DFT results

Task: estimate the HSE06 hybrid DFT result for tetragonal PdRb2H4 [I4/mmm].
Answer: unit-cell edge length a 6.143 Å, unit-cell parameter c 8.064 Å, D_calc 3.071 g/cc, average nearest-neighbor distance ⟨dNN⟩ 2.037 Å and average distance from Rb to its 8 nearest neighbors 3.009 Å